formula & symmetry & theory & formation energy from the elements [eV atom⁻¹] \\
\hline
MoN$_{5}$Zr$_{3}$ & P2$_{1}$/m & HSE06 & -1.38 \\